Calculations on K₂TiB₂O₆ [#166] with HSE yield a high-frequency relative permittivity of 3.24, a lowest optical phonon frequency at Γ of 82 cm-1 and a highest Γ-point phonon frequency including LO–TO splitting of 1412 cm-1.
Calculations on K₂SeS₄ [#12] with r2SCAN+rVV10 yield a static dielectric constant of 35.